First-principles data

crystal  space group  case  functional  remark  result
TaWS4  Pmmn  -  r2SCAN+D3(BJ)  -  average DOS within approximately ±0.4 eV of the Fermi level 0.394 states/eV per atom
ruthenium trioxide (RuO₃)  P6₃22  S_O, substituted fraction x = 1/18  OFR2  -  average DOS within approximately ±0.4 eV of the Fermi level 0.506 states/eV per atom
TiWNb₂Si₄  Pmm2  Ta_W, substituted fraction x = 1/4  DFT-HSE06  doubtful: the cell isn't fully relaxed  average DOS within approximately ±0.4 eV of the Fermi level 0.349 states/eV per atom
Y₆Sb₂As₃Te  P1̄  Mo_Sb, substituted fraction x = 1/6  DFT-PBEsol  -  average DOS within approximately ±0.4 eV of the Fermi level 0.333 states/eV per atom; spin polarization ratio near the Fermi energy -2.36 %; maximum spin magnetic moment on a single atom 0.555 μB
Rh₃W  P6₃/mmc  Si_Rh, substituted fraction x = 1/18  MS-B86bl  -  average DOS within approximately ±0.4 eV of the Fermi level 0.694 states/eV per atom
InCuAg₄  Cm  Hᵢ⁰, supercell size: 36 atoms  vdW-DF2  -  average DOS within approximately ±0.4 eV of the Fermi level 0.264 states/eV per atom
Mo₃W₄Ta₄  C2/m  -  HISS  -  average DOS within approximately ±0.4 eV of the Fermi level 0.461 states/eV per atom
PdY₂As₂  P6₃mc  Pt_Pd, substituted fraction x = 1/8  DFT-PBEsol  doubtful  average DOS within approximately ±0.4 eV of the Fermi level 0.227 states/eV per atom
Ru₄NbTi₃  P4/mmm  Bᵢ⁰, supercell size: 32 atoms  DFT-PBEsol  -  average DOS within approximately ±0.4 eV of the Fermi level 0.436 states/eV per atom
Al₇Ag₂Y₃  R3̄m  -  rev-vdW-DF2  -  average DOS within approximately ±0.4 eV of the Fermi level 0.370 states/eV per atom
FeSi-type AlPd  -  Hf_Pd, substituted fraction x = 1/16  r2SCAN+SOC  -  average DOS within approximately ±0.4 eV of the Fermi level 0.238 states/eV per atom
CrInFBr₂  P4/mmm  V_In⁰, supercell size: 30 atoms  r2SCAN+rVV10  -  average DOS within approximately ±0.4 eV of the Fermi level 0.115 states/eV per atom; spin polarization ratio near the Fermi energy 98.90 %; total spin magnetic moment of the cell 23 μB; maximum spin magnetic moment on a single atom 3.203 μB